At the r2SCAN+rVV10 level, a C atom (in C2HF3O2; bonded to 3 F and C) of reacted CF3COOH (inserted into a surface Si-N bond) on amorphous Si2N2O with 1.7 NH2, 3.4 OH and 3.4 NH per nm² (coverage 0.85 per nm²) (remark: one small patch, and a learned potential made the glass; the surface is metastable, as it has a lower form; other products may be lower) shows a d_min(C–F) of 1.33 Å, a longest C–F bond of 1.35 Å, a C–C bond length of 1.58 Å and a height above the topmost non-hydrogen atom of the adsorbate-free surface of 0.9 Å.